DFT results

elemental silicon, substitutional B atom adjacent to a substitutional Ga atom, global-minimum configuration found for each charge state
functional: HSE
remark: the spin is unsure; it may have changed its form
change in defect formation energy at -2% biaxial strain in the (001) plane, most favorable orientation, charge state 0: -191 meV

zinc-blende SiGe, Ga-for-Si substitution adjacent to a missing Si atom, atomically ordered alloy, global-minimum geometry for each charge state q
functional: HSE
remark: it may have changed its form; not checked against measurements
change in defect formation energy at -2% biaxial strain in the (001) plane, most favorable orientation, charge state 0: -451 meV